Calculations on gaseous Ni(C2H4)(CO) (name: carbonyl(ethylene)nickel) with ωB97M-V//ωB97X-D3(BJ) (remark: not checked against measurements) yield a VEA of 0.16 eV.
Calculations on gaseous IrOBr3 (name: tribromooxoiridium) with B2GP-PLYP-D3(BJ)//ωB97X-D3(BJ) (remark: not checked against measurements) yield a VEA of 2.65 eV.
Calculations on gaseous TeI4 (name: tellurium tetraiodide) with r²SCAN-D4//ωB97X-D3(BJ) (remark: not checked against measurements; probably a little low, as the bonds to iodine come out too short) yield a VEA of 2.47 eV and a vertical electron detachment energy of the anion of 3.82 eV.
Calculations on gaseous Co(CO)2(NO) (name: dicarbonyl(nitrosyl)cobalt) with ωB97M-V//ωB97X-D3(BJ) (remark: not checked against measurements; spin-contaminated) yield a VEA of 1.13 eV and an EA_adiab of 1.56 eV.